Computed values

Co₂PtPdSi₂ (space group P4mm, #99) was studied in PET-OMat-S (machine-learned potential), where its shear modulus (Hill average) equals 64.56 GPa, its Young's modulus (Hill average) equals 174.2 GPa, its elastic constant C11 equals 259.8 GPa, its elastic constant C12 equals 129.9 GPa, its elastic constant C13 equals 163.4 GPa and its elastic constant C33 equals 322.7 GPa.
Sr6SSe3Te2 (space group C2/m) was studied in PET-OMAD-S+D3(BJ) (machine-learned potential), where its shear modulus (Hill average) equals 27.54 GPa, its Young's modulus (Hill average) equals 67.76 GPa, its highest zone-centre vibration of the computed cell equals 192.7 cm⁻¹, its Poisson's ratio (Hill average) equals 0.230, its longitudinal speed of sound in a polycrystal equals 4.025 km/s and its transverse speed of sound in a polycrystal equals 2.382 km/s.